First-principles data

Calculations on wurtzite GaP(11-20) surface [P6_3mc] (t_film = 11.5 Å) with SevenNet-l3i5 (machine-learned potential) yield a surface energy of 0.6 J/m². When GaP (zinc-blende, F-43m) is measured, the surface energy is 1.9 J/m² ((110) face).

With DFT (PBEsol), we obtain for ScZnAlO4(11-20) surface [R3m] (t_film = 6.4 Å) a surface energy of 1.2 J/m².

Calculations on ordered CdSe0.5Te0.5(11-20) surface [P3m1] (t_film = 6.7 Å) with DFT (PBEsol) yield a surface energy of 0.3 J/m².

With DFT (PBE), we obtain for the (10-11) surface of TaN [P-62m] (7.3 Å film) (remark: doubtful: it includes the strain energy of another functional's geometry) a surface energy of 2.4 J/m².

With DFT (r2SCAN), we obtain for ordered PbS0.6Se0.4(11-20) surface [R-3m] (t_film = 4.2 Å) (remark: doubtful: it includes the strain energy of another functional's geometry) a surface energy of 0.2 J/m².

Calculations on zircon-type HfSiO4(110) surface (t_film = 9.2 Å) with DFT (LDA) yield a surface energy of 1.6 J/m².

With rev-vdW-DF2, we obtain for ordered Cd0.5Zn0.5Te(11-20) surface [P3m1] (t_film = 8.8 Å) a surface energy of 0.3 J/m².

Calculations on rock-salt ZrC(001) surface [Fm-3m] (t_film = 4.7 Å) with DFT (PBE) yield a surface energy of 1.6 J/m². In the lab, ZrC (Fm-3m) shows a mean surface energy of 0.9 J/m².

With PW91, we obtain for the (110) surface of AgCuAl2 [Pmmm] (10.2 Å film) (remark: doubtful: it includes the strain energy of another functional's geometry) a surface energy of 0.8 J/m².

With DFT (PBEsol), we obtain for MnP-type VS(100) surface (t_film = 5.8 Å) (remark: doubtful: it includes the strain energy of another functional's geometry) a surface energy of 1.4 J/m².

With DFT (PBE), we obtain for GaPb2Sn2(100) surface [P2/c] (t_film = 6.1 Å) (remark: doubtful: it includes the strain energy of another functional's geometry) a surface energy of 0.3 J/m².

With PET-MAD-S 1.6 (machine-learned potential), we obtain for AlAs(110) surface (t_film = 12.2 Å) a surface energy of 0.8 J/m².

Calculations on In2Ga2AlAs5(11-20) surface [R3m] (t_film = 8.3 Å) with PET-OMAD-S (machine-learned potential) yield a surface energy of 0.6 J/m².

With MACE-MPA-0 (machine-learned potential), we obtain for the (110) surface of PdAu [Pm-3m] (9.1 Å film) a surface energy of 1.1 J/m².

With optB88-vdW, we obtain for RhCo(100) surface [Pmmn] (t_film = 5.2 Å) (remark: doubtful: it includes the strain energy of another functional's geometry) a surface energy of 2.7 J/m².

With r2SCAN+SOC, we obtain for ordered Pt2Ge0.5Si0.5(100) surface [C2/m] (t_film = 13.3 Å) (remark: doubtful: it includes the strain energy of another functional's geometry) a surface energy of 1.3 J/m².

Calculations on MnCoB4(110) surface [Pmm2] (t_film = 4.7 Å) with MACE-MPA-0 (machine-learned potential) yield a surface energy of 1.5 J/m².

Calculations on Ag(0001) surface [R-3m] (t_film = 7.3 Å) with DFT (r2SCAN) (remark: doubtful: it includes the strain energy of another functional's geometry) yield a surface energy of 0.9 J/m². Experiment gives Ag (Fm-3m) a mean surface energy of 1.14 J/m².

Calculations on Al2CS(11-20) surface [R-3m] (t_film = 8.0 Å) with PET-OMAD-S (machine-learned potential) yield a surface energy of 1.8 J/m².

With DFT (r2SCAN), we obtain for the (10-10) surface of Fe2P-type Pt2Ge [P-62m] (17.8 Å film) (remark: doubtful: it includes the strain energy of another functional's geometry) a surface energy of 1.4 J/m².

Calculations on wurtzite InSb(11-20) surface [P6_3mc] (t_film = 6.9 Å) with DFT (LDA) yield a surface energy of 0.5 J/m².

Calculations on Ta2WRu(110) surface [P4/mmm] (t_film = 6.7 Å) with DFT (PBEsol) yield a surface energy of 3.1 J/m².

With SevenNet-l3i5 (machine-learned potential), we obtain for the (001) surface of Sc2AlN3 [Immm] (4.6 Å film) a surface energy of 2.4 J/m².

With DFT (PBE), we obtain for ordered Mg0.5Zn0.5O(100) surface [Pmn2_1] (t_film = 9.9 Å) a surface energy of 1.1 J/m².